Calculated properties

[DFT-HSE06] bixbyite diindium trioxide (space group Ia-3, No. 206), complex of zinc replacing indium and a vacancy on the indium sublattice, charge -1, spin 1/2, on the In site with 6 O at a mean 2.18 Å and the In site with 6 O at a mean 2.19 Å, about C1 symmetry, nucleus: O with 4 In at 2.16 to 2.26 Å, 3.62 Å from the atom with the most spin: integrated p spin density inside the atomic PAW sphere = 0.012 electrons
[DFT-HSE06] α-Al2O3 (space group R-3c), interstitial C, charge +3, spin 1/2, about C1 symmetry, nucleus: O with 1 C at 1.38 Å and 3 Al at 1.98 to 2.17 Å, 1.38 Å from the atom with the most spin (remark: a lower, rearranged state exists): integrated p spin density inside the atomic PAW sphere = 0.040 electrons
[DFT-HSE06] HfZrO4 (hafnium zirconate) (space group Pc, No. 7), aluminum replacing hafnium, polar orthorhombic phase, Hf and Zr in alternate (001) planes, charge +1, spin 1, about C1 symmetry, nucleus: O with 2 Zr at 2.04 to 2.16 Å and 1 Hf at 2.05 Å, 2.72 Å from the atom with the most spin (remark: a lower, rearranged state exists): integrated p spin density inside the atomic PAW sphere = 0.036 electrons
[DFT-HSE06] Si2N2O (disilicon dinitride oxide) (space group Cmc21, No. 36), complex of hydrogen in an interstitial position and hydrogen in an interstitial position, charge +1, spin 1/2, about C1 symmetry, nucleus: N with 1 H at 1.06 Å and 3 Si at 1.82 to 1.84 Å, 2.55 Å from the atom with the most spin (remark: this charge is never the stable one): integrated p spin density inside the atomic PAW sphere = 0.041 electrons
[DFT-HSE06] monoclinic hafnium(IV) oxide (space group P21/c, No. 14), gold in an interstitial position, charge 0, spin 1/2, about C1 symmetry, nucleus: O with 3 Hf at 2.12 to 2.23 Å and 1 Au at 2.26 Å, 2.26 Å from the atom with the most spin (remark: this charge is never the stable one): integrated p spin density inside the atomic PAW sphere = 0.160 electrons
[DFT-HSE06] α-quartz silicon(IV) oxide, complex of fluorine replacing oxygen and fluorine in an interstitial position, charge -1, spin 1/2, about C1 symmetry, nucleus: O with 2 Si at 1.60 to 1.69 Å, 3.41 Å from the atom with the most spin (remark: this charge is never the stable one): integrated p spin density inside the atomic PAW sphere = 0.009 electrons
[DFT-HSE06] beta-trisilicon tetranitride, germanium replacing nitrogen, charge -2, spin 1/2, on the N site with 3 Si at a mean 1.74 Å, about Cs symmetry, nucleus: N with 3 Si at 1.71 to 1.74 Å, 4.5 Å from the atom with the most spin, mean of 2 alike (remark: this charge is never the stable one): integrated p spin density inside the atomic PAW sphere = 0.003 electrons
[DFT-HSE06] rutile titanium(IV) oxide (space group P42/mnm, No. 136), aluminum replacing titanium, charge 0, spin 1/2, about C1 symmetry, nucleus: Ti with 6 O at 1.82 to 2.16 Å, 2.16 Å from the atom with the most spin: integrated p spin density inside the atomic PAW sphere = -0.003 electrons, integrated d spin density inside the atomic PAW sphere = -0.013 electrons
[DFT-HSE06] wurtzite zinc monoxide, nitrogen replacing oxygen, charge 0, spin 1/2, about Cs symmetry, nucleus: O with 4 Zn at 1.98 to 1.99 Å, 3.14 Å from the atom with the most spin (remark: its structure isn't quite that of the measured centre): integrated p spin density inside the atomic PAW sphere = 0.042 electrons
[DFT-HSE06] β-Ga2O3 (space group C2/m), Cu on Ga's site, charge 0, spin 1, on the Ga site with 6 O at a mean 2.00 Å, about Cs symmetry, nucleus: O with 2 Ga at 1.83 Å and 1 Cu at 1.94 Å, 1.94 Å from the atom with the most spin: integrated p spin density inside the atomic PAW sphere = 0.090 electrons
[DFT-HSE06] wurtzite aluminium nitride, arsenic replacing nitrogen, charge +1, spin 1/2, about C3v symmetry, nucleus: N with 4 Al at 1.85 to 1.90 Å, 3.1 Å from the atom with the most spin, mean of 3 alike: integrated p spin density inside the atomic PAW sphere = 0.047 electrons